{"formula": "monoclinic HfIn2N2", "sg": "Pm, monoclinic", "xc": "PET-OMat-S (machine-learned potential)", "remark": "doubtful: it includes the strain energy of another functional's geometry", "enthalpy of mixing ΔH_mix from the R-3m end members In3N2 and Hf3N2 [meV per atom]": -88.34}